First-principles data

Ni2FeSe2 [C2] | r2SCAN | net spin moment: 0.00 μ_B/atom